First-principles data

vertical BiOCl/ZrS3 heterostructure of monolayers by HSE06 with r²SCAN's spin-orbit shift -> computed band gap Eg of ZrS3 2.01 eV, computed band gap Eg of BiOCl 3.51 eV
vertical SnSe2/GaS heterostructure of monolayers by HSE06 with r²SCAN's spin-orbit shift -> computed band gap Eg of GaS 3.30 eV, computed band gap Eg of SnSe2 1.45 eV
vertical In2Se3-oct/arsenene heterostructure of monolayers by HSE06 with r²SCAN's spin-orbit shift -> computed band gap Eg of arsenene 2.12 eV, computed band gap Eg of In2Se3-oct 1.50 eV
MoTeSe on WTe2 by HSE06 with r²SCAN's spin-orbit shift -> computed band gap Eg of WTe2 1.14 eV, computed band gap Eg of MoTeSe 1.59 eV
vertical PdS2/PtTe2 heterostructure of monolayers by HSE06 with r²SCAN's spin-orbit shift -> computed band gap Eg of PtTe2 0.646 eV, computed band gap Eg of PdS2 2.21 eV
vertical MoSi2N4/In2Se3-tet heterostructure of monolayers by HSE06 with r²SCAN's spin-orbit shift -> computed band gap Eg of In2Se3-tet 1.50 eV, computed band gap Eg of MoSi2N4 2.40 eV
vertical YOBr/SnSe2 heterostructure of monolayers by HSE06 with r²SCAN's spin-orbit shift -> computed band gap Eg of SnSe2 1.45 eV, computed band gap Eg of YOBr 5.89 eV
HfNBr on GaSe by HSE06 with r²SCAN's spin-orbit shift -> computed band gap Eg of GaSe 2.98 eV, computed band gap Eg of HfNBr 2.97 eV
vertical LaOBr/WSe2 heterostructure of monolayers by HSE06 with r²SCAN's spin-orbit shift -> computed band gap Eg of WSe2 1.72 eV, computed band gap Eg of LaOBr 5.54 eV
vertical HfSSe/WTe2 heterostructure of monolayers by HSE06 with r²SCAN's spin-orbit shift (remark: unreliable, as it has next to no gap) -> computed band gap Eg of WTe2 1.14 eV, computed band gap Eg of HfSSe 1.41 eV
vertical PtTeSe/ZrSeS heterostructure of monolayers by HSE06 with r²SCAN's spin-orbit shift -> computed band gap Eg of ZrSeS 1.38 eV, computed band gap Eg of PtTeSe 1.13 eV
vertical HfNCl/WTe2 heterostructure of monolayers by HSE06 with r²SCAN's spin-orbit shift -> computed band gap Eg of WTe2 1.14 eV, computed band gap Eg of HfNCl 3.37 eV